DFT results

According to PET-OMat-S (machine-learned potential), Al4 Cr3 Ni1 [No. 123] has a lowest optical phonon at the zone centre (negative if imaginary) of 121.5 cm⁻¹.
According to SevenNet-0 (machine-learned potential), Co2 Y1 Zn1 [No. 51] has a lowest optical phonon at the zone centre (negative if imaginary) of 62.85 cm⁻¹.
At the MACE-MPA-0 (machine-learned potential) level, CsMoSO6 [P312] shows a lowest optical phonon at the zone centre (negative if imaginary) of 52.10 cm⁻¹.
According to rVV10, C₄H₁₂P₁₀S₈ [No. 2] has a lowest optical phonon at the zone centre (negative if imaginary) of 49.30 cm⁻¹.
At the SevenNet-0 (machine-learned potential) level, TaMoRuIr5 [Pmm2] shows a lowest optical phonon at the zone centre (negative if imaginary) of 53.20 cm⁻¹.
At the vdW-DF3-opt2 level, As4 Ge1 S8 [No. 216] shows a lowest optical phonon at the zone centre (negative if imaginary) of 59.85 cm⁻¹.
At the GGA-PBEsol level, silicon diphosphate [No. 176] (+1% biaxial strain parallel to (0001)) shows a lowest optical phonon at the zone centre (negative if imaginary) of 95.79 cm⁻¹, a mean electronic relative permittivity of 2.613, a long-wavelength refractive index (mean over directions) of 1.617 and a birefringence (extraordinary less ordinary index) of -0.002.
According to PET-OMat-S (machine-learned potential), PbZn2SnTe4 [Pmmm] has a lowest optical phonon at the zone centre (negative if imaginary) of -75.19 cm⁻¹.
At the EAM (force field) level, Au1 Pd4 [No. 139] shows a lowest optical phonon at the zone centre (negative if imaginary) of 64.48 cm⁻¹.
At the HSE level, Al2 C2 Ta1 [No. 71] shows a lowest optical phonon at the zone centre (negative if imaginary) of 143.8 cm⁻¹.
At the PET-OMat-S+D3(BJ) (machine-learned potential) level, C₁₄H₈S₆ [No. 14] (at p = 3 GPa) shows a lowest optical phonon at the zone centre (negative if imaginary) of 14.76 cm⁻¹.
At the CHGNet 0.3.0 (machine-learned potential) level, La2 O12 Pb2 W2 Zn1 [No. 148] shows a lowest optical phonon at the zone centre (negative if imaginary) of 27.43 cm⁻¹.
According to GGA-PBEsol, Ag2 Mo1 [No. 71] has a lowest optical phonon at the zone centre (negative if imaginary) of 89.99 cm⁻¹.
According to PET-OMAD-S (machine-learned potential), rhombohedral Lu₆MoO₁₂ has a lowest optical phonon at the zone centre (negative if imaginary) of 64.10 cm⁻¹.
At the MACE-MPA-0 (machine-learned potential) level, Bi1 I1 Sr2 [No. 166] shows a lowest optical phonon at the zone centre (negative if imaginary) of 35.99 cm⁻¹.
According to MACE-MPA-0 (machine-learned potential), Fe5 Pd1 Pt4 [No. 47] has a lowest optical phonon at the zone centre (negative if imaginary) of 45.68 cm⁻¹.